Calculated properties

We ran PBEsol on GeSiO4 (P2_1, #4) (-3% [100] uniaxial strain) and found that its cell parameter a is 4.849 Å, its length of lattice vector b is 5.041 Å, its c-axis lattice parameter is 7.045 Å, its crystal density is 3.176 g/cm³, its average nearest-neighbour interatomic distance is 1.666 Å and its shortest O nearest-neighbour distance is 1.618 Å.